First-principles data

IrAl<sub>3</sub> [P6<sub>3</sub>/mmc], In<sub>Al</sub> center (3-fold site), 16.7% In doping; rVV10; density of states within about 0.4 eV of the Fermi level 0.268 states/eV per atom
Ca4Pt3Ag [R-3m], (10-10) surface, 7.1 Å film; DFT-PBEsol; work function 3.12 eV
beta-magnesium orthosilicate, Ag<sub>Si</sub> center, on 1 of 8 sublattice sites; DFT-HSE06; computed widest gap near the Fermi level 3.858 eV; computed gap between filled and empty levels 1.650 eV; net spin moment of the cell 3 μB; largest spin moment on one atom 0.702 μB [observed: undoped Mg2SiO4 (forsterite, Pnma): band gap = 8.7 eV (300 K, normal-incidence specular reflectance)]
In<sub>3</sub>GaS<sub>6</sub> [P1]; DFT-PBEsol; onset of strong absorption (10 per μm) 2.774 eV; reflectance at 589 nm 24.04 %; refractive index at 589 nm 2.911; extinction coefficient at 589 nm 0.179; refractive index at 193 nm 2.187; extinction coefficient at 193 nm 1.995
VAu<sub>8</sub> [I4/mmm], (001) surface plane, d<sub>slab</sub> = 6.0 Å; DFT-HSE06 (remark: not the ground state); density of states within about 0.2 eV of the Fermi level 0.334 states/eV per atom; spin polarisation near the Fermi level 5.31 %; largest spin moment on one atom 2.672 μB
cinnabar-type cadmium telluride, Ni<sub>Cd</sub> center, 16.7% Ni doping; DFT-PBEsol (remark: doubtful: the moment doesn't fit the electron count, so bands are partly filled on this k-mesh); net spin moment of the cell 0.666 μB; largest spin moment on one atom 0.422 μB
BaPtGa2 [R-3m]; SevenNet-l3i5 (machine-learned potential); volume 24.6 Å³ per atom
MgMoRh<sub>2</sub> [P4/mmm], Mg<sub>Mo</sub><sup>×</sup> center, simulation box of 32 atoms; DFT-PBEsol; density of states within about 0.4 eV of the Fermi level 0.624 states/eV per atom